Computed values

## Fe4CoGa (space group Cm)
HSE results
remark: doubtful: the cell and its end members may not have kept one structure
energy of mixing ΔE_mix (reference states: Co5Ga and Fe5Ga, both in space group C2/m): -106.3 meV/atom